DFT results

| crystal | symmetry | system | lab value | functional | remark | result |
|---|---|---|---|---|---|---|
| InGaSb2 | P3m1 | (11-20) surface, 9.1 Å film | - | PET-MAD-S 1.6+D3(BJ) (machine-learned potential) | - | surface energy 0.54 J/m2 |
| periclase (MgO) | - | (110) face, 13.5 Å film | MgO (Fm-3m): mean surface energy 1.04 J/m² (total surface energy, extrapolated to 0 K, heat of solution) | rigid-ion Morse (force field) | - | surface energy 2.02 J/m2 |
| BAlAsBi | R3m | - | - | PBEsol | - | volume 21.8 Å³/atom |
| LaBC (100) surface | I4mm | 6.0 Å film | - | PBEsol | - | density of states within about 0.2 eV of the Fermi level 0.565 states/eV per atom |
| Au3AgIn | P3m1 | - | - | PBE | - | lowest optical phonon at the zone centre (negative if imaginary) 41.18 cm⁻¹ |
| AlPN2 | - | Ge substituting for Al in a sheet, 25% Ge | - | PBE | - | theoretical widest gap near the Fermi level 0.936 eV; theoretical gap between filled and empty levels 0.000 eV |
| cubic AlP (110) surface | - | 7.7 Å film | - | revPBE+D3(BJ) | - | ionization energy 5.82 eV |
| BeZn2S2Se (11-20) surface | P3m1 | 5.6 Å film | - | PW91 | doubtful: it includes the strain energy of another functional's geometry | surface energy 0.35 J/m2 |